Q: What does DFT (r2SCAN) give for Cu<sub>2</sub>MgSiS<sub>4</sub> in I-42m?
A: The directional harmonic mean hole mass ⟨1/m<sub>h</sub>*⟩⁻¹ is 0.754 m_e.

Task: estimate the DFT (LDA) result for ScLi<sub>2</sub>RbSb<sub>2</sub> in P-3m1.
Answer: directional harmonic mean hole mass ⟨1/m<sub>h</sub>*⟩⁻¹ 0.323 m_e, arithmetic mean of the Voigt and Reuss shear moduli 24.77 GPa, E<sub>Hill</sub> 60.43 GPa, second-order elastic constant C<sub>11</sub> 85.94 GPa and second-order elastic constant C<sub>12</sub> 23.10 GPa